DFT results

- Ta grain-boundary diffusion in fcc Cu along the Σ5 (210)[001] symmetric tilt boundary: DFT-r2SCAN (remark: this method missed its lab check) migration barrier of the Ta interstitial or interstitialcy (along [001]) 1.69 eV, migration barrier of the Ta interstitial or interstitialcy (along [1-20]) 1.69 eV
- Ta diffusion along the Σ9 (114)[1-10] STGB in bcc Mo: DFT-r2SCAN (remark: this method missed its lab check; may depend on the cell's width) migration barrier of the Ta interstitial or interstitialcy (along [1-10]) 1.94 eV